## Si dangling bond (backed by two N and one O) near the interface of SiO2 on Si3N4, d_int = 0.7 Å (in a-Si₃N₄, from interface #2)
DFT-HSE06 results
remark: one site in one model; this method missed its lab check
thermodynamic transition level ε(0/-1) relative to the valence band maximum of amorphous Si₃N₄: 2.37 eV